Relaxed structures from a DFT study of N on O's site near the interface of amorphous Al2O3 on amorphous InGa3Zn2O8

They can include metastable forms and reference structures, such as a clean host or a free molecule. Learned potentials proposed many of the starting structures, and made any amorphous part.

A periodic cell (Al104Ga60In20NO315Zn40, net moment 1 μB), relaxed in HSE06:
540
Lattice="11 11 0 -11 11 0 0 0 25.3497" pbc="T T T"
Ga -2.633 3.944 0.222
O -3.139 9.362 0.22
O 7.861 9.361 0.219
Ga -2.633 14.941 0.221
O 0.271 9.9 0.274
O 0.27 20.899 0.273
In 2.527 3.897 0.403
In 2.527 14.897 0.4
O -5.394 7.194 0.703
O 5.607 7.193 0.704
Zn -3.471 11.305 0.7
Zn 7.529 11.303 0.698
Zn -7.418 11.683 0.669
Zn 3.583 11.681 0.668
Ga -1.423 9.083 0.923
Ga -5.463 16.241 0.945
Ga 5.537 16.241 0.944
Ga -1.423 20.081 0.922
Ga 3.436 7.335 0.979
Ga 3.437 18.335 0.976
O -2.057 5.496 1.146
O 3.681 5.467 1.117
O -2.057 16.494 1.145
O 3.681 16.466 1.114
In -0.027 6.191 1.234
O 1.508 7.716 1.172
O -5.217 14.185 1.196
O 5.785 14.185 1.194
In -0.027 17.19 1.231
O 1.509 18.715 1.169
O -2.024 2.863 1.596
O -2.022 13.862 1.596
O 0.332 0.993 1.732
Zn -0.074 2.881 1.655
O -7.728 10.125 1.744
O 3.274 10.123 1.742
O 0.333 11.993 1.732
O -8.038 13.305 1.671
O 2.964 13.304 1.668
Zn -0.073 13.88 1.652
Zn -9.57 9.689 1.884
Zn 1.431 9.692 1.885
O -2.028 10.54 2.141
O 8.972 10.538 2.141
O -4.724 11.355 2.195
O 6.277 11.354 2.193
O 0.734 4.484 2.342
O -1.129 7.799 2.325
O 0.736 15.483 2.337
O -1.129 18.798 2.322
Ga -4.959 13.1 2.615
Ga 6.043 13.099 2.612
O -7.077 7.818 2.746
O 3.925 7.819 2.748
O -5.019 5.518 2.779
Zn -2.701 6.414 2.772
O -5.019 16.517 2.781
Zn -2.701 17.413 2.771
O -3.759 8.002 3.101
O 7.242 8.002 3.101
Ga -0.72 11.387 3.13
Ga 10.28 11.385 3.13
Zn -2.32 3.67 3.28
Ga -5.395 7.294 3.315
Ga 5.606 7.294 3.317
Zn -2.318 14.671 3.279
Ga -7.16 9.883 3.454
Ga 3.842 9.883 3.453
In -3.72 10.009 3.473
In 7.282 10.008 3.473
Ga -8.179 13.023 3.456
Ga 2.823 13.024 3.453
O 0.368 9.844 3.589
O 0.367 20.841 3.588
O 0.942 6.736 3.889
O -3.723 13.448 3.938
O 7.276 13.445 3.94
O -6.353 13.546 3.857
O 4.649 13.547 3.853
Zn -6.231 15.583 3.907
Zn 4.771 15.583 3.906
O 0.94 17.734 3.885
Ga -0.296 8.086 3.961
Ga -0.298 19.084 3.959
Ga 1.254 4.826 4.077
O -8.139 11.362 4.139
O 2.864 11.363 4.136
Ga 1.253 15.824 4.072
O -1.003 1.833 4.283
O -2.316 5.237 4.308
Zn 2.798 7.14 4.292
O -1.003 12.835 4.284
O -2.316 16.237 4.308
Zn 2.795 18.138 4.286
O -5.591 9.747 4.382
O 5.412 9.751 4.382
O 1.755 2.961 4.574
O 1.755 13.96 4.57
O 3.095 5.214 4.664
O 3.094 16.213 4.659
O -8.056 8.919 5.008
O 2.949 8.921 5.011
O -2.387 10.672 4.953
O 8.614 10.671 4.955
O -5.877 7.211 5.141
O 5.126 7.215 5.143
Zn -9.412 10.341 5.115
Zn 1.592 10.343 5.114
Ga -2.704 12.515 5.212
Ga 8.298 12.514 5.213
O -0.976 8.024 5.635
Ga -5.532 13.457 5.564
Ga 5.473 13.456 5.559
O -5.104 15.262 5.621
O 5.898 15.261 5.62
O -0.979 19.021 5.632
O 0.516 4.7 5.819
O 0.514 15.699 5.814
Zn -0.305 2.909 5.865
Zn -0.311 13.912 5.868
Ga -6.403 8.84 5.958
Ga 4.604 8.847 5.96
O -4.372 12.153 6.105
O 6.633 12.155 6.113
In -3.2 4.974 6.21
In -3.202 15.972 6.211
Zn 4.795 5.864 6.419
Zn 4.794 16.862 6.42
O -2.252 2.849 6.503
In 2.431 3.865 6.517
O -2.256 13.848 6.504
In 2.431 14.866 6.51
Zn -0.26 6.339 6.589
Zn -0.263 17.337 6.585
In -1.889 9.576 6.708
In 9.11 9.573 6.71
O 0.578 10.299 6.701
O -6.96 13.447 6.743
O 4.039 13.447 6.733
O 0.572 21.295 6.701
O -6.472 10.43 6.978
O 4.534 10.435 6.981
O -3.909 9.177 7.232
O 7.09 9.176 7.232
O 0.954 2.474 7.449
Ga -4.705 10.815 7.368
Ga 6.3 10.817 7.38
O -1.819 5.717 7.47
O 1.319 7.067 7.482
O 0.954 13.481 7.451
O -1.818 16.711 7.471
O 1.317 18.063 7.479
O 3.614 5.09 7.737
O -4.7 6.008 7.656
O 3.61 16.088 7.734
O -4.699 17.01 7.657
O -6.787 8.036 7.771
O 4.217 8.042 7.775
Ga 0.853 8.758 7.787
Zn -9.511 11.598 7.776
Zn 1.489 11.605 7.773
Ga 0.849 19.753 7.787
O -2.132 11.26 8.093
O 8.86 11.257 8.101
Ga 4.436 12.925 8.443
O -0.89 8.848 8.478
Ga -6.562 12.922 8.453
In -2.957 13.211 8.498
In 8.041 13.216 8.495
O -0.894 19.833 8.474
Zn 2.864 6.7 8.707
Ga -7.143 9.773 8.653
Ga 3.86 9.78 8.655
O -4.879 12.161 8.692
O 6.119 12.17 8.695
Zn 2.859 17.692 8.705
In -4.826 7.82 8.773
In 6.17 7.825 8.776
O -8.965 9.522 8.91
O 2.04 9.521 8.914
O -7.85 11.729 8.879
O 3.149 11.734 8.874
Ga -5.557 15.833 8.949
Ga 5.447 15.832 8.952
O -3.878 3.991 9.065
O -3.882 14.987 9.06
Ga 0.367 2.744 9.218
Zn -2.22 5.131 9.244
Ga 0.371 13.745 9.222
Zn -2.223 16.123 9.242
O -1.35 3.22 9.543
O -1.348 14.218 9.549
O -5.527 9.69 9.616
O 5.477 9.706 9.619
O 4.48 14.301 9.649
O 0.26 0.878 9.703
O 0.265 11.876 9.7
O -6.517 14.299 9.659
Ga -1.398 10.945 9.798
Ga 9.594 10.954 9.808
O 1.595 3.96 9.85
Ga -1.503 7.912 9.929
O 1.597 14.956 9.868
Ga -1.512 18.914 9.93
O -6.142 6.296 9.97
O 4.855 6.294 9.971
O -3.221 7.313 9.971
O -3.231 18.319 9.975
O -0.937 6.239 10.38
Zn -9.063 11.051 10.367
Zn 1.942 11.05 10.364
O -0.96 17.236 10.394
O 2.103 6.919 10.643
Zn -4.696 11.223 10.55
Zn 6.294 11.25 10.563
O -2.777 12.015 10.568
O 8.218 12.025 10.576
O 2.088 17.906 10.638
Ga 3.069 3.354 10.83
Ga 3.081 14.351 10.837
O -1.209 9.48 10.994
O -1.209 20.482 10.992
In 0.731 5.407 11.21
In 0.712 16.401 11.211
O -8.024 9.791 11.343
O 2.99 9.797 11.342
O 2.454 12.746 11.515
O -8.549 12.75 11.517
In -1.836 2.608 11.691
Zn -3.153 6.317 11.75
In -1.829 13.587 11.696
Zn -3.164 17.312 11.746
Ga 4.426 6.366 11.772
Ga 4.45 17.361 11.774
Ga 2.2 8.285 11.911
Ga 2.197 19.27 11.903
O 3.518 4.68 12.044
O -0.015 3.559 12.071
O -2.808 4.455 12.15
O -5.652 11.964 12.064
O 5.337 12.018 12.078
O -0.027 14.564 12.086
O -2.84 15.433 12.142
O 3.581 15.658 12.05
O -4.915 6.913 12.422
O 6.072 6.905 12.418
Zn -7.304 11.127 12.538
Zn 3.702 11.137 12.54
O -0.686 1.074 12.823
Ga 1.093 1.54 12.81
O -0.676 12.053 12.813
Ga 1.098 12.522 12.807
Ga -1.139 20.105 12.85
Ga -1.138 9.111 12.852
O 3.495 7.469 12.994
O -2.492 7.85 12.968
O 0.632 8.332 13.002
O 3.502 18.463 12.984
O -2.499 18.851 12.956
O 0.633 19.328 13.001
O 0.663 5.656 13.312
O 0.678 16.655 13.313
Ga -4.792 12.846 13.389
Ga 6.209 12.85 13.425
Ga 6.747 8.24 13.542
O -9.003 11.066 13.527
O 2.001 11.051 13.525
Ga -4.246 8.242 13.555
O -2.932 13.079 13.63
O 8.051 13.102 13.622
N -5.028 14.7 13.687
O 6.011 14.657 13.705
Al -3.162 4.092 13.841
Al 0.146 4.068 13.833
Zn 4.082 4.132 13.782
O -4.414 10.032 13.806
O 6.577 10.032 13.796
Al 0.179 15.065 13.85
Zn 4.138 15.132 13.785
Al -3.105 15.102 13.854
O 1.377 2.812 14.049
O 1.395 13.792 14.041
Al 0.718 7.074 14.29
Al 0.729 18.073 14.292
O -1.273 10.028 14.441
O 9.726 10.029 14.436
O -1.456 4.027 14.601
Ga -1.536 11.944 14.581
Ga 9.465 11.95 14.581
O -1.432 15.017 14.604
O -3.484 5.61 14.804
Al -7.233 7.505 14.826
Al 3.755 7.504 14.838
O -3.438 16.633 14.794
O 4.203 5.718 15.046
O 4.226 16.71 15.026
O -5.209 7.616 15.106
O 5.795 7.605 15.092
O -7.591 9.307 15.101
O 3.412 9.305 15.106
O -5.453 12.37 15.122
O 5.546 12.356 15.134
Al -8.949 10.485 15.162
Al 2.051 10.476 15.162
O 2.102 6.827 15.293
O -0.653 7.294 15.339
Al -4.493 10.849 15.333
Al 6.507 10.836 15.332
O 2.121 17.82 15.285
O -0.64 18.302 15.344
O 3.305 3.444 15.545
O 3.337 14.437 15.524
Al -5.101 5.796 15.638
Al -5.09 16.777 15.574
Al -2.211 6.504 15.746
Al 1.515 2.529 15.828
Al 1.525 13.518 15.82
Al -2.194 17.516 15.761
O -0.422 1.916 15.88
O 0.846 4.304 15.91
Al 2.55 5.15 15.879
Al -1.017 9.007 15.946
O -2.902 11.377 15.926
O 8.099 11.378 15.916
O -0.414 12.911 15.879
O 0.867 15.299 15.873
Al 2.567 16.139 15.865
Al -1.015 20.015 15.944
O 0.715 9.664 16.042
O 0.713 20.674 16.042
O -2.699 8.229 16.101
O -8.657 11.972 16.055
O 2.345 11.962 16.053
O -2.696 19.232 16.11
Al -6.185 13.694 16.169
Al 4.842 13.702 16.176
Al -1.12 3.58 16.384
Al -1.118 14.569 16.387
O -5.109 15.106 16.42
O -5.221 9.81 16.532
O 5.784 9.795 16.528
O 5.869 15.134 16.495
Al -4.368 8.222 16.749
Al 6.623 8.199 16.741
Al -6.885 9.359 16.746
Al 4.118 9.361 16.75
O -1.943 5.193 16.94
O -1.93 16.189 16.938
O -2.825 2.881 16.963
O -6.888 7.648 17.021
O 4.113 7.651 17.025
O -2.817 13.883 16.964
O -4.244 6.382 17.181
O -4.249 17.354 17.16
Al -3.609 15.435 17.345
Al -3.607 4.428 17.366
Al -2.94 12.222 17.483
Al 8.061 12.22 17.478
O 2.655 5.315 17.622
O -8.043 10.207 17.639
O 2.96 10.206 17.645
O 2.658 16.309 17.61
O -6.597 12.958 17.673
O 4.408 12.951 17.669
O 1.638 2.579 17.78
Al 1.209 9.634 17.773
O 1.647 13.58 17.77
Al 1.208 20.635 17.773
Al -8.227 12.038 17.919
Al 2.781 12.036 17.916
O -0.718 9.133 18.111
Al 2.94 17.981 18.149
O -0.716 20.133 18.111
O -0.578 3.488 18.203
Al 2.943 6.985 18.155
O 1.488 7.971 18.242
O -0.566 14.486 18.196
O 1.487 18.969 18.234
Al 1.274 4.35 18.34
O -4.365 11.627 18.34
O 6.637 11.618 18.332
Al 1.285 15.346 18.346
Al 0.026 1.821 18.535
O -4.07 8.541 18.477
O 6.918 8.519 18.469
O -1.533 11.837 18.482
O 9.465 11.834 18.482
Al 0.032 12.817 18.529
O 0.214 5.749 18.6
O -10.007 11.227 18.584
O 0.996 11.226 18.581
O 0.221 16.745 18.601
Al -3.658 6.84 18.938
Al -1.438 16.073 18.946
Al -3.661 17.823 18.93
Al -1.441 5.077 18.956
Al -0.157 7.454 18.96
Al -0.157 18.451 18.955
O -3.395 4.793 19.087
O -1.912 6.88 19.085
O -3.402 15.79 19.073
O -1.913 17.874 19.07
Al -5.765 12.558 19.217
Al 5.239 12.556 19.215
Al -1.44 10.27 19.341
Al 9.56 10.267 19.34
Al -4.528 10.067 19.397
Al 6.473 10.057 19.384
O -6.192 9.367 19.639
O 4.811 9.364 19.641
O -7.504 11.942 19.668
O 3.499 11.942 19.667
O 3.556 6.805 19.779
O 3.555 17.803 19.773
O 1.972 4.259 20.071
O -4.946 6.445 20.096
O 6.052 6.44 20.094
O -4.942 13.916 20.137
O 6.061 13.916 20.134
O 1.98 15.255 20.071
O 0.572 1.911 20.249
O -2.934 10.098 20.218
O 8.063 10.081 20.21
O 0.578 12.911 20.243
Al -9.92 11.164 20.475
Al 1.085 11.165 20.473
Al -4.765 15.702 20.528
Al 6.239 15.705 20.527
Al -6.001 7.844 20.624
Al 5.001 7.84 20.626
O -8.809 9.753 20.59
O 2.195 9.754 20.591
O -5.189 11.469 20.627
O 5.817 11.467 20.622
O -1.126 4.714 20.679
O 0.277 7.511 20.68
Al -7.132 10.476 20.672
Al 3.873 10.476 20.672
O -1.13 15.713 20.672
O 0.273 18.511 20.675
Al 3.032 5.503 20.821
O -0.461 10.34 20.769
Al 3.035 16.504 20.821
O -0.467 21.341 20.771
Al 1.397 3.046 21.245
Al 1.4 14.044 21.245
O 4.455 4.601 21.391
O 4.458 15.602 21.391
Al 0.133 5.84 21.53
Al 1.819 8.16 21.53
Al -4.333 12.822 21.484
Al 6.668 12.822 21.482
Al 0.13 16.839 21.524
Al 1.815 19.159 21.527
O -4.656 8.616 21.578
O 6.344 8.606 21.585
O 1.89 6.261 21.923
O -7.318 8.21 21.873
O 3.683 8.212 21.876
Al -3.294 9.587 21.88
Al 7.704 9.581 21.876
O 1.887 17.261 21.917
O -3.726 4.884 22.033
O -2.659 13.355 21.977
O 8.342 13.354 21.977
O -3.727 15.883 22.032
Al -2.039 4.225 22.147
Al -2.039 15.225 22.144
O -9.903 11.411 22.27
O 1.098 11.415 22.268
O -8.23 13.453 22.254
O 2.772 13.455 22.255
O 0.501 3.992 22.395
O 0.498 14.99 22.389
O -6.998 10.939 22.477
O 4.005 10.941 22.476
Al -0.281 10.188 22.584
Al -0.284 21.186 22.585
O -1.811 9.067 22.71
Al -6.78 14.386 22.657
Al 4.224 14.387 22.656
O -1.813 20.064 22.708
O -1.129 6.045 22.765
O -3.802 11.11 22.842
O 7.199 11.106 22.839
O -5.292 13.451 22.845
O 5.711 13.45 22.843
O -1.131 17.042 22.76
O 0.905 8.84 23.034
Al -8.433 11.827 23.038
Al 2.57 11.827 23.038
O 0.903 19.836 23.032
Al -4.347 5.777 23.439
O -5.913 6.411 23.418
O 5.085 6.408 23.42
Al -4.348 16.775 23.439
Al -1.671 7.485 23.54
Al -6.709 7.927 23.473
Al 4.292 7.925 23.475
Al -5.535 10.819 23.51
Al 5.467 10.817 23.51
Al -2.473 12.368 23.462
Al 8.526 12.364 23.461
Al -1.672 18.482 23.538
O -1.679 3.784 23.943
O -0.971 11.483 23.866
O 10.028 11.481 23.867
O -1.678 14.782 23.941
O -3.343 7.122 24.024
O -3.343 18.119 24.025
Al 0.087 3.974 24.066
O -5.535 9.156 24.126
O 5.465 9.155 24.129
Al 0.087 14.972 24.063
O -6.891 14.484 24.415
O 4.112 14.484 24.414
O 2.962 8.033 24.631
O 2.962 19.034 24.629
O -8.852 11.556 24.69
O 2.149 11.555 24.688
O -4.305 4.597 24.829
Al 1.127 8.399 24.775
Al -5.235 13.591 24.767
Al 5.766 13.589 24.766
O -4.306 15.595 24.829
Al 1.126 19.397 24.773
O -5.83 11.863 24.9
O 5.171 11.861 24.898
O -3.419 12.908 24.865
O 7.581 12.906 24.863
O 0.969 5.152 25.013
O -0.66 7.711 24.983
Al -4.351 8.198 25.048
Al 6.649 8.195 25.048
O 0.969 16.152 25.008
O -0.66 18.709 24.98
O 0.559 2.597 25.065
O 0.561 13.597 25.063
Al 0.437 0.755 25.216
Al 0.439 11.755 25.216
